Computed values

[r2SCAN meta-GGA] Hf0.5Zr0.5O2:Er (Pca2₁, 6.25% cation-site substitution, 1.56% of O sites vacant for charge balance), (111) film at +2% biaxial strain, one quasi-random Hf15Zr15Er2O63 cell (remark: not checked against measurements): mean static permittivity (at fixed strain) = 27.2, static permittivity normal to the film (at fixed strain) = 25.5, mean optical permittivity = 4.79, static permittivity along the long axis a (at fixed strain) = 21.6, static permittivity along b (at fixed strain) = 28.6, static permittivity along the polar axis c (at fixed strain) = 31.5
[scalar-relativistic r2SCAN] Cu–Se pair (neutral atoms, isolated), lowest electronic state found: highest occupied orbital energy (0.6 Å apart) = -2.20 eV, highest occupied orbital energy (0.7 Å apart) = -2.14 eV, highest occupied orbital energy (0.8 Å apart) = -5.60 eV, highest occupied orbital energy (0.9 Å apart) = -6.26 eV, highest occupied orbital energy (1 Å apart) = -6.55 eV, highest occupied orbital energy (1.1 Å apart) = -6.15 eV
[r2SCAN+rVV10//rev-vdW-DF2] cyclo[CH2CH2CH2CH2CH2CH2] adsorbed on Mo(110) (remark: the same calculation in rev-vdW-DF2 missed its lab check on binding energies): harmonic free energy of adsorption at 10 Pa (200 °C) = 0.31 eV, harmonic free energy of adsorption at 10 Pa (300 °C) = 0.54 eV, harmonic free energy of adsorption at 10 Pa (400 °C) = 0.76 eV
[ωB97M-V/C-PCM//B3LYP-D4] aqueous cleavage of the Ge-H bond of GeH(GeH3)2-H (a cluster model of germanium) by HO2⁻ (keeping its O-O bond), 3 further explicit waters, etchant at 1 mol/L, direct path with no adduct (remark: this method missed its lab check): Gibbs energy of the reactant complex relative to the separated reactants (25 °C) = 27.6 kJ/mol, Gibbs energy of the transition state relative to the separated reactants (Ge-O forms, Ge-H breaks and H transfer, 25 °C) = 124.7 kJ/mol, Gibbs energy of the product complex relative to the separated reactants (25 °C) = 27.9 kJ/mol
[rev-vdW-DF2] Si-terminated hexagonal MoSi2(10-11) with adsorbed SiCl2F: shortest bond from adsorbate Si to surface Mo = 2.56 Å, F-Si bond length within the adsorbate = 1.65 Å, longest Si-Cl bond length within the adsorbate = 2.13 Å
[HSE06 hybrid DFT] monoclinic HfO2 (P2_1/c, No. 14), vacancy-fluorine pair (VO–FO), charge 0, spin 1/2, on the O site with 4 Hf at a mean 2.20 Å and the O site with 3 Hf at a mean 2.08 Å, about C1 symmetry, nucleus: Hf with 6 O at 2.04 to 2.25 Å, 3.29 Å from the atom with the most spin: net spin on the atom (in its Voronoi cell) = 0.084 electrons, net s spin on the atom (in its PAW sphere) = 0.001 electrons, net p spin on the atom (in its PAW sphere) = 0.003 electrons, net d spin on the atom (in its PAW sphere) = 0.050 electrons
[HSE06 (relaxed in HSE06)] an O vacancy in amorphous In-Ga oxide (In:Ga = 1:5), 180-atom sample no. 3 (remark: a learned potential made the glass; not checked against measurements; corrected for the glass's own relaxation): long-range migration barrier from the deepest site (charge +2) = 1.85 eV
[r2SCAN+rVV10] SiH2(NEt2)2 adsorbed on dried amorphous SiO2, with strained, exposed Si and 1.4 free OH per nm², coverage 0.69 per nm², intact (remark: this method missed its lab check; one small patch, and a learned potential made the glass; the surface is metastable, as it has a lower form; at best metastable, as a reacted form is lower in r2SCAN+rVV10): adsorption energy (negative if bound) = -1.81 eV
[HSE06-D3(BJ)//r2SCAN+rVV10] fluorinated (010)-oriented beta-phase Ga2O3, fluorine areal density 11.6×10¹⁴ cm⁻², reaction Ga* + 3 F* + 3 Al(CH3)3(g) → Ga vacancy + Ga(CH3)3(g) + 3 AlF(CH3)2(g) at a top Ga atom (originally bonded to 3 F and 2 O), 1.37 nm² cell (remark: r2SCAN+rVV10 missed its lab check on which materials etch; the surface is metastable, as it has a lower form): overall reaction energy per atom removed = 0.93 eV
[a collision-limit estimate on PBE0-D3(BJ)] gas-phase reaction Ag(NH2) → Ag + NH2 (remark: not checked against measurements): log10 of an upper bound on the high-pressure rate constant in s⁻¹ (200 °C) = -3.1, log10 of an upper bound on the high-pressure rate constant in s⁻¹ (300 °C) = 0.2, log10 of an upper bound on the high-pressure rate constant in s⁻¹ (400 °C) = 2.4
[ωB97M-V/SMD//B3LYP-D4] aqueous cleavage of the Si-O bond of Si(CH3)-O at a corner of the cage Si4O6, whose other corners bear H (a cluster model of a low-k organosilicate) by water, 3 further explicit waters, in pure water, direct path with no adduct (remark: this method missed its lab check): electronic energy of the reactant complex relative to the separated reactants = -23.8 kJ/mol, electronic energy of the transition state relative to the separated reactants (Si-O forms, Si-O breaks and 4 H transfers) = 36.6 kJ/mol, electronic energy of the product complex relative to the separated reactants = -89.1 kJ/mol
[r2SCAN+rVV10] a-Si3N4 surface bearing 4.3 NH2 groups and 4.3 NH groups per nm², reaction N-H* + Ru(tmm)(CO)3 → N-Ru(CO)3(tmm·H)* (Ru(tmm)(CO)3 = tricarbonyl(trimethylenemethane)ruthenium) at a full inhibitor layer of benzenethiol (bound by PhSH + NH2* → C6H5S* + NH3; 3.4 per nm²), less one molecule per cell,, 1.16 nm² cell (remark: not checked against measurements; its edge-sharing tetrahedra may be unusually reactive; one patch of a glass that a learned potential made; the slab has a lower form): transition-state energy (relative to the separated reactants) = 0.89 eV, activation barrier (from the adsorbed state) = 1.41 eV, shift of the transition-state energy by the inhibitor (inhibited less uninhibited surface, each at its best site) = 0.52 eV, reaction energy (from the separated reactants to the adsorbed products) = 0.16 eV